r2SCAN on HSE06 geometries run on cubic BN, point defect Mg_B, charge +1, spin 1, about C3v symmetry, nucleus: B with 4 N at 1.55 to 1.57 Å, 2.76 Å from the atom with the most spin, mean of 6 alike (remark: probably depends on the cell's size; in a test radical the isotropic part was over 25% off the all-electron value) finished: ¹¹B Fermi contact term A_iso = -2.44 MHz, A_dip(¹¹B) (A∥ = A_iso + 2A_dip) = 0.18 MHz